First-principles data

Q: What does DFT (PBEsol) give for GaAlO3 (Cm, No. 8) (biaxially strained by +2.25% in the (001) plane) (remark: doubtful)?
A: The directional harmonic mean hole mass ⟨1/mh*⟩⁻¹ is 5.284 m_0.

Q: What does DFT (PBE) give for η-Cu2In (P63/mmc)?
A: The density of states N(E) averaged over approximately EF ± 0.2 eV is 0.194 states/eV per atom.

Q: What does DFT (r2SCAN) give for TaW3Ag (Cm, No. 8) (+1% axial strain in the [001] direction)?
A: The atomic volume is 16.6 Å³/atom.

Task: estimate the PBE+SOC result for In4Ga2P3As3 (Cm, No. 8) (remark: doubtful: it includes the strain energy of another functional's geometry).
Answer: heat of formation -0.25 eV atom⁻¹

Q: What does DFT (PBE) give for Pb2NbTiO6 (P4/mmm)?
A: The density of states N(E) averaged over approximately EF ± 0.2 eV is 0.255 states/eV per atom, the highest spin moment of any atom is 0.057 Bohr magnetons and the spin polarization ratio near the Fermi energy is 2.81 %.

Q: What does r²SCAN+rVV10 give for Hf2ZrCN2 (Imm2, No. 44)?
A: The density of states N(E) averaged over approximately EF ± 0.2 eV is 0.253 states/eV per atom.

Task: estimate the GFN1-xTB (tight binding) result for HfSi2N4 (P21/m) (remark: doubtful).
Answer: me* 5.14 m_0

Q: What does DFT (PBEsol) give for VAlO3 (R-3) (remark: doubtful: the average over energy may be far from the value at the Fermi level itself, and can even change the other way)?
A: The density of states N(E) averaged over approximately EF ± 0.2 eV is 0.547 states/eV per atom.